First-principles data

Compound, Symmetry, System, Functional, Remark, Result
Sr2GeO2S2, C2/m, -, PBEsol, doubtful, hole conductivity effective mass (directional harmonic mean) 1.106 m_e
RhCo3C, Pm-3m, on the lattice of RhCo3N, SCAN+rVV10, -, magnetic moment per atom 1.28 μ_B/atom
B2AsSb, R3m, -, PBEsol, -, volume 15.7 A^3/atom
Nb3Ru6AlNi2, Immm, -, r2SCAN, -, volume 14.1 A^3/atom